First-principles data

At the PBEsol level, YB6 in Pm-3m shows a DOS near EF (about ±0.4 eV) of 0.119 states/eV per atom.